Computed values

We ran r2SCAN on CoB in I41/amd (+1% biaxial strain in the (001) plane, other dimensions held) and found that its mean NN distance is 1.927 Å, its minimum distance from B to its nearest neighbors is 1.810 Å and its longest B–neighbour distance in the first coordination sphere is 1.810 Å.

When Ca2Ir2Pb in Immm (on the lattice of Ca2Ir2Al) is calculated with r2SCAN, the mean NN distance is 2.657 Å and the average of the 4 shortest interatomic distances from the Pb site is 2.587 Å.

When Pb3Au2Zn2P4 in P-3m1, trigonal (+1.2% [11-20]/[0001] shear strain) is calculated with r2SCAN, the mean NN distance is 2.627 Å, the minimum distance from Pb to its nearest neighbors is 3.067 Å and the longest Pb–neighbour distance in the first coordination sphere is 3.582 Å.

We ran r2SCAN on Sc2PSe in Pmmn, orthorhombic (using the Sc2AsSe cell parameters) and found that its mean NN distance is 2.646 Å and its average of the 6 shortest interatomic distances from the P site is 2.658 Å.

When SrIr3Ga2 in P6/mmm (+1.12% shear strain between [1-100] and [11-20]) is calculated with r2SCAN, the mean NN distance is 2.650 Å, the minimum distance from Ga to its nearest neighbors is 2.534 Å and the longest Ga–neighbour distance in the first coordination sphere is 2.541 Å.

We ran PBEsol on Lu6Se5 in C2/m (on the lattice of Sc6Se5) and found that its mean NN distance is 2.677 Å and its average of the 5 shortest interatomic distances from the Lu site is 2.695 Å.

We ran HSE06 on LiCd2GaS4 in I-4, tetragonal ((001)-plane biaxial strain: +4.5%, cell clamped out of plane) and found that its mean NN distance is 2.429 Å, its minimum distance from S to its nearest neighbors is 2.332 Å and its longest S–neighbour distance in the first coordination sphere is 2.635 Å.

When LaHO2 in P21/m, monoclinic (using the TbHO2 cell parameters) is calculated with PBEsol, the mean NN distance is 1.634 Å and the average of the 7 shortest interatomic distances from the La site is 2.367 Å.

When TaMnAl2 in P4/mmm, tetragonal (using the VMnAl2 cell parameters) is calculated with PBEsol, the mean NN distance is 2.550 Å and the average of the 12 shortest interatomic distances from the Ta site is 2.767 Å.

When Pt2CoRu5Al8 in I4/mmm, tetragonal ((100)-plane biaxial strain: +2%, cell clamped out of plane) is calculated with r2SCAN, the mean NN distance is 2.566 Å, the minimum distance from Al to its nearest neighbors is 2.527 Å and the longest Al–neighbour distance in the first coordination sphere is 3.315 Å.

When In2GaBNP3 in P1, triclinic ((010)-plane biaxial strain: +2%, cell clamped out of plane) is calculated with HSE06, the mean NN distance is 1.986 Å, the minimum distance from In to its nearest neighbors is 2.249 Å and the longest In–neighbour distance in the first coordination sphere is 2.701 Å.

When Ta2MnPt9 in P4/mmm, tetragonal (using the Zr2MnPt9 cell parameters) is calculated with r2SCAN, the mean NN distance is 2.757 Å and the average of the 12 shortest interatomic distances from the Ta site is 2.808 Å.

When lanthanum bromide in Cmcm, orthorhombic (using the NdBr3 cell parameters) is calculated with rev-vdW-DF2, the mean NN distance is 2.999 Å and the average of the 8 shortest interatomic distances from the La site is 3.041 Å.

We ran r2SCAN on Ta2FeCu in P4/mmm (on the lattice of Hf2FeCu) and found that its mean NN distance is 2.729 Å and its average of the 14 shortest interatomic distances from the Ta site is 2.931 Å.

We ran HSE06 on Ruddlesden-Popper strontium orthotitanate (+4.5% [110]/[001] shear strain) and found that its mean NN distance is 2.107 Å, its minimum distance from Ti to its nearest neighbors is 1.943 Å and its longest Ti–neighbour distance in the first coordination sphere is 1.975 Å.

We ran PBEsol on Ru5Ir in Amm2, orthorhombic (using the Fe5Ir cell parameters) and found that its mean NN distance is 2.449 Å and its average of the 12 shortest interatomic distances from the Ru site is 2.478 Å.